Mg₂TeS in Cm, #8; GGA-PBEsol; bulk modulus: 42 GPa
Sc₂V₂Ge₂N in I4/mmm, #139, neutral Sc vacancy, 35-atom supercell, elemental reference states; PET-OMat-S (machine-learned potential); formation energy: 3.0 eV